Computed values

amorphous form of InGaZnO₄, In atom (bonded to 5 O; to 6 O without the defect; 2.47 Å from the defect) at an O vacancy (charge +2; the missing O was bonded to 1 In, 1 Ga and 1 Zn; nearest metals Ga at 2.3 Å, In at 2.5 Å, Zn at 2.7 Å, Ga at 2.7 Å and Ga at 3.2 Å) / HSE06 on r2SCAN geometries (remark: such values missed their lab check, which had only other elements; a learned potential made the glass) / quadrupole coupling C_Q of ¹¹⁵In -171 MHz